{"compound": "ScAlTiO5", "space_group": "P-1", "method": "r2SCAN", "volume [A^3/atom]": 11.4}